[DFT-PBEsol] tetragonal MnBeGeSiAs4 (I-4): formation energy per atom = -0.01 eV per atom